Calculated properties

LDA run on Pt₂STe₃ (C2/m) finished: theoretical band gap = 0.00 eV
r2SCAN+rVV10 run on M'-type lutetium orthotantalate, Hf_{Lu} defect, site fraction 1/4 finished: total spin moment per cell = 1 μB
r²SCAN run on Hf-Fe-In compound Hf₃Fe₂In₃ (P31m), Ga_{In} defect, site fraction 1/9 finished: substitution energy = -0.32 eV
HSE06 run on KNaMg2Bi2 (P4mm), neutral Mg-on-Na antisite, 24-atom cell (remark: doubtful) finished: total spin moment per cell = 0.250 μB, largest local spin magnetic moment μ_spin = 0.030 μB